Q: What does r2SCAN meta-GGA give for Cu₃NbSe₃S (No. 160) (remark: signs depend on the cell's orientation)?
A: The clamped-ion electro-optic coefficient r33 is 1.06 pm/V, the clamped-ion electro-optic coefficient r22 is -0.92 pm/V, the clamped-ion electro-optic coefficient r51 is -0.37 pm/V and the clamped-ion electro-optic coefficient r13 is -0.36 pm/V.

Q: What does r2SCAN meta-GGA give for beta-FeB (Pnma) (at 600 K) (remark: metallic, and in good metals electrons carry most of the heat; the lattice part leaves out scattering by electrons, so may be too high)?
A: The lattice thermal conductivity is 16 W/(m K), the phonon thermal conductivity of the isotopically pure crystal is 16 W/(m K), the lattice thermal conductivity κL for 100 nm grains is 12 W/(m K), the phononic thermal diffusivity is 3.4 mm²/s, the constant-volume volumetric heat capacity ρc_v is 4.63 MJ/(m³ K) and the mode-heat-capacity-weighted average anharmonic linewidth as a percentage of frequency is 1.8.

Task: estimate the HSE06 hybrid DFT result for Mg₂Al₂Se₅ (No. 164).
Answer: optical permittivity ε_opt 5.37, index of refraction 2.32, linear birefringence 0.051, normal-incidence reflectance below the band gap 0.158 and high-frequency polarizability α∞ 29.5 Å³ per formula unit

Q: What does r2SCAN meta-GGA give for CaTa₂O₆ (No. 12) (at 600 kelvin)?
A: The median mean free path of heat-carrying phonons is 13 nm, the median speed of heat-carrying phonons is 2.6 km s⁻¹ and the median lifetime of heat-carrying phonons is 4.8 ps.

Q: What does r2SCAN meta-GGA give for johachidolite CaAlB₃O₇?
A: The highest LO frequency of the IR-active modes is 1400 cm⁻¹.

Task: estimate the r2SCAN meta-GGA result for MgAl₂SiN₄ (No. 121) (at 300 kelvin).
Answer: intragrain lattice thermal conductivity along a for a grain size of 100 nm 51 W/(m K), phonon thermal conductivity in the b direction inside one 100 nm grain 51 W/(m K) and κL along c in a single 100 nm grain 48 W/(m K)

Q: What does HSE06+SOC give for Tl₂SiSe₃ (No. 2)?
A: The σ/τ (undoped, 900 K) is 6.7e-05 ×10¹⁸ per Ω m s.

Q: What does r²SCAN+SOC give for conduction electrons in YAlTiO₅ (No. 55)?
A: The S (900 K, doping 1e+18 cm⁻³) is -730 μV/K, the S (900 K, doping 1e+19 cm⁻³) is -532 μV/K, the S (900 K, doping 1e+20 cm⁻³) is -335 μV/K and the S (900 K, doping 1e+21 cm⁻³) is -149 μV/K.

Task: estimate the r2SCAN meta-GGA result for the Mo 3d core level of TbMo6Se8 (R-3) (reference: molybdenum, in space group 229).
Answer: core-level binding energy referenced to the Fermi level 227.36 eV, shift in binding energy -0.54 eV, core-level binding energy shift due to initial-state effects -0.49 eV and final-state contribution to the core-level shift -0.06 eV

Task: estimate the r2SCAN meta-GGA result for Zr₂RuPtSb₂ (No. 122) (at 600 kelvin).
Answer: median mean free path of heat-carrying phonons 34 nm, median speed of heat-carrying phonons 2.5 km s⁻¹ and median lifetime of heat-carrying phonons 13 ps

Q: What does r²SCAN+U give for Ni₂MnGeO₆ (No. 146) (at 600 kelvin)?
A: The 50% thermal conductivity accumulation frequency is 96 cm⁻¹ and the 90% thermal conductivity accumulation frequency is 237 cm⁻¹.

Task: estimate the r²SCAN+SOC result for conduction electrons in Ba₃SnO₄ (No. 31).
Answer: S (300 K, doping 1e+18 cm⁻³) -539 μV/K, S (300 K, doping 1e+19 cm⁻³) -344 μV/K, S (300 K, doping 1e+20 cm⁻³) -172 μV/K and S (300 K, doping 1e+21 cm⁻³) -61 μV/K

Q: What does r2SCAN meta-GGA give for Hf(AsO4)F (C2/m)?
A: The ⟨ε_static⟩ is 11.0, the mean polar optical phonon energy is 64 meV and the mean phonon energy is 49 meV.

Q: What does r²SCAN+SOC give for conduction electrons in Ag₂GeSeS₂ (No. 36) (remark: The undoped crystal's own electrons and holes change the coefficient by 10 μV/K or more up to 10¹⁸ per cm³ at 900 K, and the second set's often at heavier doping and lower temperature too. Those values hang on the gap, and on giving electrons and holes the same relaxation time. r2SCAN usually makes a gap too narrow. HSE06 gives these bands a gap of 1.45 eV)?
A: The S (600 K, doping 1e+18 cm⁻³) is -350 μV/K, the S (600 K, doping 1e+19 cm⁻³) is -169 μV/K and the S (600 K, doping 1e+20 cm⁻³) is -56 μV/K.

Task: estimate the r2SCAN meta-GGA result for MnPF (No. 2) (at 300 kelvin).
Answer: median mean free path of heat-carrying phonons 31 nm, median speed of heat-carrying phonons 2.7 km s⁻¹ and median lifetime of heat-carrying phonons 10 ps

Q: What does r²SCAN+SOC give for electrons in LaAuGe (P63mc) (remark: The undoped crystal's own electrons and holes change the coefficient by 10 μV/K or more up to 10²¹ per cm³ at 300 K, up to 10²¹ at 600 K and up to 10²¹ at 900 K, and the second set's often at heavier doping and lower temperature too. Those values hang on the overlap, and on giving electrons and holes the same relaxation time. r2SCAN can close a real gap)?
A: The peak thermoelectric power factor per relaxation time at 300 K is 1.6 ×10¹⁰ W/(m K² s), the peak thermoelectric power factor per relaxation time at 600 K is 5.4 ×10¹⁰ W/(m K² s) and the peak thermoelectric power factor per relaxation time at 900 K is 7.4 ×10¹⁰ W/(m K² s).